Calculated properties

HSE06 gives the S(Si) defect in 4H-carborundum (4H polytype, charge -1, spin 1/2, on the quasi-cubic site of Si, about Cs symmetry, nucleus: Si with 4 C at 1.88 to 1.89 Å, 3.47 Å from the atom with the most spin, mean of 2 alike) (remark: rough, as it's sensitive to the k-mesh; the isotropic part lacks core polarization) a ²⁹Si A-tensor principal component of least magnitude of -11.3 MHz, a ²⁹Si hyperfine parameter A2 (principal values ordered by magnitude) of -11.4 MHz and a largest-magnitude principal value of the ²⁹Si hyperfine tensor of -12.0 MHz.